DFT-PBE run on NaBiS₂, (112̄0) thin film, ~8 Å thick ({110} of the parent cubic lattice), outermost Bi replaced by Y finished: electron affinity = 2.32 eV
WC run on α-quartz SiO₂, (0001) slab, 5.5 Å slab finished: electron affinity = 4.83 eV; vs expt.: SiO2 (phase not stated): electron affinity 0.9 eV
DFT-r2SCAN run on WTiO4 in Imm2, (100) surface, 4.0 Å film finished: electron affinity = 3.90 eV
DFT-PBEsol run on CaHgF4 in Cmmm, (010) surface, 11.1 Å film finished: electron affinity = 5.12 eV
DFT-PBEsol run on SnSi2O6 in C2/c, (001) surface, 10.2 Å film finished: electron affinity = 5.95 eV
DFT-r2SCAN run on Sc₂O₃ in R3̄c, no. 167, (0001) slab, 9.6 Å slab finished: electron affinity = 3.78 eV
DFT (LDA) run on t-HfO₂, (1 0 0) slab, 5.3 Å slab finished: electron affinity = 2.38 eV; vs expt.: HfO2 (phase not stated): electron affinity 2.7 eV
DFT-PBE run on Rb₂ClBr in P4/mmm, no. 123, (1 1 0) slab, 14.5 Å slab finished: electron affinity = 1.50 eV
DFT (LDA) run on wurtzite MgTe, (101̄0) slab, 12.0 Å slab finished: electron affinity = 3.92 eV
DFT-r2SCAN run on C in Fd-3m, (111) surface, 16.5 Å film, hydrogen-capped finished: electron affinity = 0.45 eV
RPBE run on LiSbSe₂ in Cm, no. 8, (0 1 0) slab, 11.4 Å slab finished: electron affinity = 4.41 eV
PBE+D4 run on CuTe₂Cl in P2₁/c, no. 14, ultrathin sheet, 2L finished: electron affinity = 4.42 eV
DFT-r2SCAN run on Mg3Zn2CdTe6 in P31m, (10-10) surface, 13.4 Å film finished: electron affinity = 3.39 eV
PBE+D3(BJ) run on Sb2Se2Te in R3m, sheet, 1 layer (remark: doubtful) finished: electron affinity = 4.15 eV
vdW-DF2 run on WMoS₂Te₂ in Cm, no. 8, ultrathin sheet, number of layers: 1 (remark: doubtful) finished: electron affinity = 3.46 eV
DFT-PBEsol run on ZnSnN₂ in R3m, no. 160, (112̄0) slab, 6.8 Å slab finished: electron affinity = 4.81 eV
DFT-PBE run on SnPtSe4 in C2/m, sheet, 2 layers finished: electron affinity = 4.82 eV
DFT (LDA) run on SrZn₂N₂ in P3̄m1, no. 164, (112̄0) slab, 5.4 Å slab finished: electron affinity = 3.67 eV
DFT-PBE run on NaBaP in P6̄2m, no. 189, (101̄0) slab, 20.4 Å slab finished: electron affinity = 1.75 eV
PBE0@PBE run on Cs₂PtC₂ in P3̄m1, no. 164, (112̄0) slab, 5.8 Å slab finished: electron affinity = 0.39 eV
PBE+D3(BJ) run on BiSbTe₃ in R3m, no. 160, ultrathin sheet, 2L (remark: doubtful) finished: electron affinity = 4.39 eV
DFT-r2SCAN run on alpha-quartz GeO₂, (0001) slab, 7.6 Å slab finished: electron affinity = 5.10 eV
PBE+D3(BJ) run on Cd2ZnS2Se in Imm2, (100) surface, 6.1 Å film finished: electron affinity = 3.94 eV
DFT-PBE run on InN in F-43m, (110) surface, 12.5 Å film finished: electron affinity = 4.83 eV; vs expt.: InN (P63mc): electron affinity 5.7 eV